Simulation summary

- 1 Zn_Mg in 16-formula-unit wurtzite MgO, at zero stress: r²SCAN+rVV10 (remark: not checked against measurements; the wurtzite cell's phonons weren't tested) energy relative to the rock-salt phase 144.0 meV per formula unit